DFT results

LAK on r²SCAN geometries predicts that an O atom (bonded to 2 Ga at 1.79 to 1.82 Å) in amorphous gallium-zinc oxide (2:1 Ga:Zn) (defect-free, quenched sample 4) (remark: such values missed their lab check; a learned potential made the glass) has an oxygen-17 quadrupolar coupling C_Q of 5.00 MHz.
rev-vdW-DF2 gives the reaction CH2CHCH2* → CH2CHCH* + H* on Ni-terminated δ-Ni2Si(100) (axes b < a < c) precovered with 11.5 Si per nm² (1.05 nm² cell) (remark: this method missed its lab check on clean surfaces' barriers; the surface itself rearranges; the layer rearranges into a higher form than its reference, and a lower one may exist; the barrier may be too high, as the path starts above the reactants' lowest state) an Ea of the reverse step, with the products adsorbed apart as the reference of 1.19 eV.